Te6As7P (Pm) | DFT-LDA (remark: doubtful: it includes the strain energy of another functional's geometry) | alloy formation enthalpy from the R-3m parent compounds Te<sub>3</sub>As<sub>4</sub> and Te<sub>3</sub>P<sub>4</sub>: 3.803 meV/atom